Simulation summary

| Crystal | Space group | Case | Functional | Remark | Result |
|---|---|---|---|---|---|
| tetragonal AgBO₂ | I4̄2d | - | RPA@r2SCAN | - | ΔEf -1.57 eV per atom |
| defect stannite ZnGa₂Se₄ | - | - | r2SCAN+D3(BJ)-ATM | - | static dielectric constant 9.9 |
| orthorhombic Cu₂ZnSiS₂Se₂ | Fmm2 | (001) plane strained biaxially by -3%, remaining dimensions unchanged | DFT (r2SCAN) | - | calculated smallest valence-to-conduction band gap at the same k-point 1.546 eV |
| cubic NiIn₂ | Fm3̄m | (001) in-plane biaxial strain of +1% | PBEsol+DMFT | - | largest persistent d-electron local moment in the paramagnet 0.042 Bohr magnetons; maximum short-time (τ = 0) d-shell moment 0.948 Bohr magnetons; m*/m_band 1.153 |
| orthorhombic GaB₄As₄Sb | Imm2 | - | hybrid DFT (HSE06) | - | average volume per atom 16.1 Å3/atom |
| BaAuO2 | C2/m | - | PET-OMAD-S (machine-learned potential) | without LO-TO splitting | highest phonon wavenumber at q = 0 (without LO–TO splitting) 574 cm-1 |
| famatinite Cu3SbS4 | I-42m | - | r2SCAN+D4 | - | density of states within about 0.4 eV of the Fermi energy 0.222 states/eV per atom |
| orthorhombic TaTi₃C₄ | Cmmm | - | hybrid DFT (HSE06) | - | calculated Eg 0.00 eV |
| hexagonal Hf₃In₃Al₂ | P6̄2m | - | hybrid DFT (HSE06) | without LO-TO splitting | highest phonon wavenumber at q = 0 (without LO–TO splitting) 291 cm-1 |
| cubic BeZn₃S₄ | P4̄3m | uniaxial [001] strain of +1.6%, laterally clamped | DFT (r2SCAN) | without LO-TO splitting | highest phonon wavenumber at q = 0 (without LO–TO splitting) 477 cm-1 |
| CuAsN2 | I-42d | - | hybrid DFT (HSE06) | - | calculated smallest valence-to-conduction band gap at the same k-point 1.664 eV |
| monoclinic MoAu | P2₁/m | - | hybrid DFT (HSE06) | - | calculated Eg 0.00 eV |